DFT results

stranskiite (CuZn2As2O8) | DFT (r2SCAN) | largest spin moment on one atom: 0.696 μB
Cu3Au-type Ni3Sn | PET-OMAD-S (machine-learned potential) | shear modulus (Hill average): 83.64 GPa | Young's modulus (Hill average): 216.2 GPa | elastic constant C11: 259.3 GPa | elastic constant C12: 131.1 GPa | elastic constant C44: 99.94 GPa | highest zone-centre vibration of the computed cell: 274.0 cm⁻¹
AuIn2 (Fm-3m), +1.6% uniaxial strain along [111], other dimensions held | PBEsol+SOC | density of states within about 0.2 eV of the Fermi level: 0.351 states/eV per atom | mean Fermi velocity: 10.80 10⁵ m/s | energy relative to the unstrained cell: 1.543 meV/atom | uniaxial stress, positive in tension: 1.550 GPa
Sr3PdAs4 (Immm), +1.2% biaxial strain in the (001) plane | DFT (PBEsol) (remark: without LO-TO splitting) | top optical phonon: 235 cm-1
SrCaMgPAs (Cmc21) | AK13 | mean electronic relative permittivity: 6.301 | long-wavelength refractive index (mean over directions): 2.510
niobyl arsenate (P4/n) | DFT (r2SCAN) (remark: doubtful) | lattice thermal conductivity along the c axis at 300 K: 6.253 W/(m K)
Ag4RhNi (I422) | AM05 | computed band gap: 0.0 eV
chalcopyrite BeGeAs2 | DFT (r2SCAN) | volume: 20 Å³/atom
WCu2Ni intermetallic (Pmmm) | hybrid DFT (HSE06) | computed band gap: 0.0 eV
Ba2Mg2P2O (I4/mmm) | mBEEF | energy of formation: -1.6 eV/atom
VPd2 intermetallic (Immm), -2.4% [001] uniaxial strain | DFT (PBEsol) | lowest optical phonon at the zone centre (negative if imaginary): 140.0 cm⁻¹
NbInSn (Cmcm), on the lattice of ZrInSn | hybrid DFT (HSE06) | computed band gap: 0.0 eV
TaWNb intermetallic (Amm2) | SG4 (remark: doubtful: it includes the strain energy of another functional's geometry) | energy of formation: 0.0 eV/atom
Hf2Nb2CN2 (Imm2) | r2SCAN+SOC | density of states within about 0.2 eV of the Fermi level: 0.353 states/eV per atom
In6NP2As3 (P3m1), +2% biaxial strain in the (0001) plane | DFT (r2SCAN) | energy relative to the unstrained cell: 8.059 meV/atom | mean in-plane stress, positive in tension: 2.482 GPa
GeSi3C3Sn (Pmm2) | r2SCAN+rVV10 | energy of formation: 0.1 eV/atom